formula  functional  remark  optical dielectric constant  ε(0)
amorphous Ga15.1In11.7Hf11O62.2  r2SCAN+rVV10  a learned potential made the glass  4.01  16.3
amorphous In40Sn34Si26 oxide  r2SCAN+rVV10  a learned potential made the glass  3.73  11.9
amorphous Ge33Se37S30  r2SCAN+rVV10  a learned potential made the glass  5.54  7.95
amorphous Al45.2O29.1N25.8  r2SCAN+rVV10  a learned potential made the glass  3.55  9.78
amorphous Zn28In9Ga5.9Sn2.3O54.9  r2SCAN+rVV10  a learned potential made the glass  4.25  14.6
amorphous Si26.3Ge3.9P2.6O67.1  r2SCAN+rVV10  a learned potential made the glass; the cells have voids  2.19  3.97
amorphous Ti16.3La6.9Al6.2Nb5.2O65.3  r2SCAN+rVV10  a learned potential made the glass  4.48  21.5
amorphous Si64Al27Ti9 oxide  r2SCAN+rVV10  a learned potential made the glass  2.36  5.23
amorphous GaGeSiSe (atomic ratio Ga:Ge:Si:Se = 28:8:20:44)  r2SCAN+rVV10  a learned potential made the glass  9.26  13.9
amorphous Ta22Ti7.7O70.3  r2SCAN+rVV10  a learned potential made the glass  4.69  23.1
amorphous Ta16.5Zr14.1O69.4  r2SCAN+rVV10  a learned potential made the glass  4.62  21.8
amorphous Si31.7Al4.7O49.6N14  r2SCAN+rVV10  a learned potential made the glass  2.59  5.33